We ran revPBE on MgZn2S3 (I-4m2, tetragonal) (remark: doubtful: it includes the strain energy of another functional's geometry) and found that its heat of formation is -0.95 eV atom⁻¹.
We ran DFT-r2SCAN on KLi3Br4 (Pm-3m) and found that its heat of formation is -1.77 eV atom⁻¹.
We ran SevenNet-l3i5+D3(BJ) (machine-learned potential) on LiPO3 (R-3c, rhombohedral) and found that its heat of formation is -2.10 eV atom⁻¹. Experimentally, LiPO3 (monoclinic, P2/c) has a formation enthalpy of -1254.8 kJ/mol (298 K).
When Zr2TiC3 (P-3m1, trigonal) is calculated with SevenNet-0 (machine-learned potential), the heat of formation is -0.82 eV atom⁻¹.